Computed values

formula	symmetry	theory	remark	energy of mixing from Cs2RuF2Br4 and Cs2RuF2I4 in the I4/mmm structure [meV/atom]
Cs2RuF2I2Br2	Fmmm, No. 69	r2SCAN0	doubtful: it includes the strain energy of another functional's geometry	1.636